DFT results

crystal	symmetry	theory	theoretical least direct gap with spin-orbit coupling [eV]
CsRbRe2O8	#166	r²SCAN	4.96
SrCuO2I	Cmcm	r²SCAN	0.13